{"formula": "bare Cu(111)", "case": "RuO4 adsorbed on a full inhibitor layer of acetylacetone (enol) (bound by Hacac → C5H7O2* + ½ H2; 2.7 per nm²), 1.48 nm² cell", "xc": "r²SCAN+rVV10", "remark": "the inhibitors move aside, over an unknown barrier", "shortest distance from the molecule's O to the surface's Cu [Å]": 1.98, "height of the precursor's Ru above the undisturbed layer's top heavy atom [Å]": -1.1, "net Bader charge of the adsorbed molecule [e]": -2.18}